Simulation summary

SrCa2F6 [No. 139] by DFT (r2SCAN) => r2SCAN gap without the coupling 7.72 eV
Na2DyTmS4 [P2/m] by DFT (r2SCAN) => distance to the next valence band 0.00 eV
La4Zn3Si [No. 123] by DFT (r2SCAN) => shear modulus 18.0 GPa, Young's modulus 48.3 GPa, Poisson ratio 0.34, density 6.13 g/cm³, hydrostatic bulk modulus 49.9 GPa, universal anisotropy index 0.76
PtSnS4 [No. 10] by r2SCAN + spin-orbit coupling => r2SCAN gap with the coupling 1.27 eV
Sm2GeB2O8 [No. 60] by DFT (r2SCAN) => electron mass (along c) 0.65 m_e, electron mass (along b) 0.66 m_e, electron mass (along a) 1.1 m_e
Sr2AgSn6 [No. 38] by DFT (r2SCAN) => calculated band gap with spin-orbit coupling 0.00 eV
KSr2USe5 [Immm] by r2SCAN+rVV10 => mean Bader basin volume (K) 25.9 Å³, mean Bader basin volume (Sr) 21.0 Å³, mean Bader basin volume (U) 18.8 Å³, mean Bader basin volume (Se) 41.6 Å³
Co3Ga4 [No. 166] by DFT (r2SCAN) => net magnetic moment 0.0 μB/atom
BiCuF6 [No. 148] by r2SCAN+U => volume 14 Å³/atom
Cs2ReIBr5 [No. 107] by r2SCAN+rVV10 => electron density of states mass 3.2 m_e, effective density of conduction states at 300 K 1.4e+20 per cm³, distance to the next conduction band of its spin 0.04 eV, hole mass 3.0 m_e, hole density of states mass 5.1 m_e, effective density of valence states at 300 K 2.9e+20 per cm³
LuAgSn [No. 186] by DFT (r2SCAN) => permittivity at 633 nm (ε1) 17, permittivity at 633 nm (ε2) 35
Ti5Mo3 [No. 25] by DFT (r2SCAN) => resistivity times mean free path along worst axis 12.6 ×10⁻¹⁶ Ω m²
C18H6F18N2 [No. 2] by hybrid DFT (HSE06) => calculated least direct gap 4.17 eV, calculated band gap with spin-orbit coupling 3.99 eV
Pd2As2O7 [No. 15] by DFT (r2SCAN) => volume 14 Å³/atom
Ca2Zn7In [P-4m2] by DFT (r2SCAN) => wavelength (dip in reflectance) 420 nm, reflectance (dip in reflectance) 48 %
Rb2Pr2PaSe6 [No. 12] by r2SCAN+rVV10 shifted to the HSE06 gap => refractive index at long wavelengths 2.18, electronic permittivity 4.74, refractive index at 589 nm 2.43, birefringence at long wavelengths 0.182, birefringence at 589 nm 0.414, onset of direct absorption at 1 per μm 2.09 eV